## Ba6TeSe3Cl2 (space group C2/m)
r2SCAN+rVV10 results
Ba 5d partial density of states at the Fermi level per eV per Ba atom: 0.60
Te 5s partial density of states at the Fermi level per eV per Te atom: 0.001
Te 5p partial density of states at the Fermi level per eV per Te atom: 0.043
Se 4p partial density of states at the Fermi level per eV per Se atom: 0.029
Cl 3p partial density of states at the Fermi level per eV per Cl atom: 0.024

## Ca8Fe3N8 (space group C2/m)
r²SCAN results
Ca 3d partial density of states at the Fermi level per eV per Ca atom: 0.088
Fe 3d partial density of states at the Fermi level per eV per Fe atom: 0.22
N 2p partial density of states at the Fermi level per eV per N atom: 0.094

## Ba2RhPt4Sb3 (space group P-4m2)
r²SCAN results
Ba 5d partial density of states at the Fermi level per eV per Ba atom: 0.39
Rh 4d partial density of states at the Fermi level per eV per Rh atom: 1.40
Pt 5d partial density of states at the Fermi level per eV per Pt atom: 0.40
Sb 5s partial density of states at the Fermi level per eV per Sb atom: 0.045
Sb 5p partial density of states at the Fermi level per eV per Sb atom: 0.46

## CaRh2IrC (space group P4/mmm)
r²SCAN results
Ca 3d partial density of states at the Fermi level per eV per Ca atom: 0.087
Rh 4d partial density of states at the Fermi level per eV per Rh atom: 1.16
Ir 5d partial density of states at the Fermi level per eV per Ir atom: 0.76
C 2p partial density of states at the Fermi level per eV per C atom: 0.058

## Ba3GaAs (space group C2/m)
r2SCAN+rVV10 results
Ba 5d partial density of states at the Fermi level per eV per Ba atom: 0.22
Ga 4s partial density of states at the Fermi level per eV per Ga atom: 0.012
Ga 4p partial density of states at the Fermi level per eV per Ga atom: 0.23
As 4s partial density of states at the Fermi level per eV per As atom: 0.007
As 4p partial density of states at the Fermi level per eV per As atom: 0.039

## SrCu₂Ga (space group Pmmn)
r²SCAN results
Sr 4d partial density of states at the Fermi level per eV per Sr atom: 0.52
Cu 3d partial density of states at the Fermi level per eV per Cu atom: 0.13
Ga 4s partial density of states at the Fermi level per eV per Ga atom: 0.037
Ga 4p partial density of states at the Fermi level per eV per Ga atom: 0.69

## Zr₃NiPt₂ZnGa₂ (space group Amm2)
r²SCAN results
Zr 4d partial density of states at the Fermi level per eV per Zr atom: 0.52
Ni 3d partial density of states at the Fermi level per eV per Ni atom: 0.34
Pt 5d partial density of states at the Fermi level per eV per Pt atom: 0.15
Zn 3d partial density of states at the Fermi level per eV per Zn atom: 0.008
Ga 4s partial density of states at the Fermi level per eV per Ga atom: 0.022
Ga 4p partial density of states at the Fermi level per eV per Ga atom: 0.30

## Ti₂ZnC MAX phase
r²SCAN results
Ti 3d partial density of states at the Fermi level per eV per Ti atom: 0.79
Zn 3d partial density of states at the Fermi level per eV per Zn atom: 0.015
C 2p partial density of states at the Fermi level per eV per C atom: 0.080